Crystal, System, Functional, Remark, "Minimum removal energy over the sites sampled, any ligands coming from the surface [eV]"
"NH2/NH3-terminated GaN(0001) (3:1, one ligand on every top Ga) after HCl adsorption at 1.0 nm⁻²", "removal of one surface atom as NH3(g), 1.05 nm² surface cell", rev-vdW-DF2//r2SCAN+rVV10, "not checked against measurements; a rebuilt layer, which a real surface needn't reach; an upper bound; the polar slab has an unscreened field", 1.02
"4H-SiC(000-1), with one H on each top C atom, after replacing 9.2 H per nm² by I", "removal of one surface atom as SiI4(g), 0.98 nm² cell", RPBE//r2SCAN+rVV10, "not checked against measurements; an upper bound; on the hexagonally stacked one of this polytype's two terraces; this coverage is unstable against its neighbours, or a lower structure was missed", -6.59
"initially bare rutile GeO2(110), after replacing 2.8 O per nm² by 2 Cl each", "removal of one surface atom as GeCl4(g), 1.07 nm² cell", rev-vdW-DF2//r2SCAN+rVV10, not checked against measurements; an upper bound; sensitive to the slab's thickness, 2.19
"I-covered Si(100) at 10.2 I atoms/nm², starting from the clean p(2×2) buckled-dimer surface", "removal of one surface atom as SiI3(g), 1.18 nm² surface cell", RPBE//r2SCAN+rVV10, "not checked against measurements; a rebuilt layer, which a real surface needn't reach; an upper bound", 0.15
"mixed H/F-terminated Ge(111), made from the one-H-per-top-Ge-atom surface by replacing 4.8 H per nm² with F", "removal of one surface atom as GeF(g), 1.25 nm² surface cell", r2SCAN+rVV10, not checked against measurements; an upper bound, 4.70
initially clean Ru(10-10) after adsorption of 2.2 S atoms per nm², "removal of one surface atom as Ru(g), 0.92 nm² surface cell", rev-vdW-DF2//r2SCAN+rVV10, not checked against measurements; an upper bound; r2SCAN+rVV10's magnetism here may be an artefact, 8.10
initially clean Rh(100) after adsorption of 13.9 Br atoms per nm², "removal of one surface atom as RhBr3(g), 1.15 nm² surface cell", rev-vdW-DF2//r2SCAN+rVV10, "not checked against measurements; a rebuilt layer, which a real surface needn't reach; an upper bound; its electronic state is in doubt; r2SCAN+rVV10's magnetism here may be an artefact", 4.08
initially clean SrO-terminated tetragonal SrTiO3(001) slab with 14.9 HCl per square nanometre adsorbed, "removal of one surface atom as H2O(g), 1.21 nm² surface cell", r2SCAN+rVV10, "not checked against measurements; a lower structure may exist; a rebuilt layer, which a real surface needn't reach; an upper bound", 0.94